Calculated properties

According to r2SCAN+rVV10, tetragonal La2IrGaSb [P4/mmm, no. 123] has a density of states within about 0.2 eV of the Fermi energy of 0.454 states/eV per atom.

According to PET-MAD-S 1.6 (machine-learned potential), AgAuCuSbSe4 [I-4] has a ΔH_f of -0.08 eV/atom.

At the r2SCAN+SOC level, SrMg2Pt [R3m] shows a density of states within about 0.2 eV of the Fermi energy of 0.520 states/eV per atom and a mean Fermi speed of 5.832 10⁵ m/s.

At the PET-OMat-S (machine-learned potential) level, Y8Si5C [I-4] (+1.2% biaxial strain in the (001) plane) shows a V/N of 23.7 Å³ per atom.

According to PET-OMat-S (machine-learned potential), monoclinic GaAl3N4 [C2/m, no. 12] (at 12 GPa) has a V/N of 8.4 Å³ per atom.

According to r²SCAN, hexagonal MgMoN2 [P63/mmc, no. 194] (+2% uniaxial strain along [0001]) (remark: without LO-TO splitting) has a highest phonon wavenumber at q = 0 (without LO–TO splitting) of 777 cm⁻¹.

According to MACE-MPA-0 (machine-learned potential), rhombohedral RbKNb2O6 [R3m, no. 160] has a lowest zone-center optical phonon frequency (negative if imaginary) of 133.4 cm⁻¹.

According to GGA-PBEsol, SrCa3S4 [P4/mmm] (+1.5% uniaxial strain along [110]) has a lowest zone-center optical phonon frequency (negative if imaginary) of 71.81 cm⁻¹, a mean high-frequency relative permittivity of 5.086 and an orientationally averaged refractive index in the long-wavelength limit of 2.255.

According to PBEsol+D3(BJ), Ag3SO4F [P-43m] (at 16 GPa) has a V/N of 11.5 Å³ per atom.

At the r²SCAN level, NaK2AlF6 [Fm-3m] shows a ΔH_f of -3.47 eV/atom.

According to HSE, monoclinic MgCd2O3 [Cc, no. 9] has a calculated VBM–CBM gap of 2.01 eV.

According to N12, tetragonal AgCu [P4/mmm, no. 123] has a V/N of 14.5 Å³ per atom.